DFT results

1. MnPt2Zn8 (Immm), (010) surface, 3.5 Å film: r²SCAN (remark: not the ground state) total magnetic moment per atom 0.41 Bohr magnetons per atom
2. BeHfSi (P63/mmc), Sn substituting for Si, 1 in 24: HSE ΔE_sub 2.02 eV